Within rev-vdW-DF2, an ordered monolayer of the phosphonic acid C10H6F17O3P (R-PO(OH)2 → RPO3H* + ½ H2, R = 1H,1H,2H,2H-perfluorodecyl) on bare Al(111) surface (molecules packed at 2.9 per nm², 1 to a cell) (remark: not checked against measurements; a thicker slab binds a little more weakly) is found to have a reaction energy per molecule (from the uncoated surface and the gas, negative if favourable) of -3.12 eV and a reaction energy per area (from the uncoated surface and the gas, negative if favourable) of -9.1 eV/nm².
Within ωB97M-V//r2SCAN+rVV10, the etch step *InBr + Br2(g) → *InBr-Br + Br (on 1 As), where Br is shared with In (Br2 splitting its Br-Br bond; once the site has reacted with 1 Br2) on bare InAs(110) (1.57 nm² cell) (remark: not checked against measurements; a barrierless path may exist; a higher saddle may lie on the way; a lower path may exist; the saddle covers only a later part of the step) is found to have an activation barrier (from the start of the path) of 0.28 eV and a transition-state energy (relative to the separated reactants) of -2.22 eV.